DFT results

Na₂UF₈ (I4/mmm), +1.2% biaxial strain in the (001) plane; TASK; calculated lowest direct bandgap: 3.777 eV
La₂BiSbO₄Te₂ (Amm2); HSE12; calculated lowest direct bandgap: 2.003 eV
ordered Sr₀.₅Ba₀.₅O₂ (C2/m); r2SCAN meta-GGA; calculated lowest direct bandgap: 2.982 eV
GaB₄As₃PSb (P1), at 6 GPa; r²SCAN0; calculated lowest direct bandgap: 3.188 eV
Pb3SnS2Se2 (Pmm2), +1.5% uniaxial strain along [100], other dimensions held; mBJ; calculated lowest direct bandgap: 0.625 eV
Ta₂Se₅ (Pmmn), -3% biaxial strain in the (001) plane; DD-r²SCANH; calculated lowest direct bandgap: 1.373 eV
Ga₄Al₂PSb₅ (R3), -3% biaxial strain in the (10-10) plane; r²SCANh; calculated lowest direct bandgap: 0.636 eV
WMo₂S₂Se₄ (Cm); GLLB-SC; calculated lowest direct bandgap: 1.943 eV
SrPbGe₂O₆ (Fm-3m), -1.5% uniaxial strain along [111]; DFT (PBEsol) (remark: doubtful: the gap is so narrow that the bands may be crossed or inverted); calculated lowest direct bandgap: 0.242 eV
ordered AlTe₀.₂₅Se₀.₂₅S₀.₅ (P1); PBEsol0; calculated lowest direct bandgap: 2.682 eV
Ca3Mg2Cu2P4 (P-3m1); evGW0@r²SCAN; calculated lowest direct bandgap: 1.905 eV; median of the optical transition energies: 4.379 eV
AlGaTe2 (Cm), +1.5% biaxial strain in the (001) plane; DD-r²SCANH; calculated lowest direct bandgap: 1.829 eV
Li₆PO₅I (F-43m), +3% biaxial strain in the (001) plane; r2SCAN meta-GGA; calculated lowest direct bandgap: 5.932 eV
rock salt ScN, +1.5% biaxial strain in the (110) plane, other dimensions held; HSE06 hybrid DFT; calculated lowest direct bandgap: 1.961 eV; energy relative to the unstrained structure: 8.484 meV per atom; average in-plane stress (tensile positive): 7.758 GPa [experiment: unstrained ScN (rock-salt, Fm-3m): smallest direct gap 2.1 eV]
ordered Cd₀.₆Hg₀.₄Te (Imm2); evGW@r²SCAN; calculated lowest direct bandgap: 0.781 eV
ordered Cs₀.₂₅Rb₀.₂₅K₀.₅CaBi (I4mm), on the lattice of CsRbK2Ca4Sb4; DFT (PBEsol); calculated lowest direct bandgap: 1.234 eV